DFT results

## Ga3Te2Se, two-dimensional structure
RPBE results
computed band gap: 1.5 eV